| Crystal | Symmetry | System | Theory | Remark | Result | experiment |
|---|---|---|---|---|---|---|
| tetragonal TiWO5 | I4mm, no. 107 | - | PET-OMAD-S (machine-learned potential) | without LO-TO splitting | maximum zone-center phonon frequency (no LO-TO splitting) 1010 cm^-1 | - |
| tetragonal ordered Hf0.25Zr0.75Se2 | I-42m, no. 121 | - | r²SCAN | - | V/N 24.3 A^3/atom | - |
| fluorite-type strontium difluoride | - | under 4 GPa | GGA-PBE | - | static relative permittivity 6.8 | SrF2 (Fm-3m) at ambient pressure: static permittivity 6.5 (300 K, 500 Hz to 100 GHz) |
| tetragonal V2O2Te | I41md, no. 109 | under 15 GPa | SCAN | - | net magnetic moment μ 0.41 μ_B/atom | - |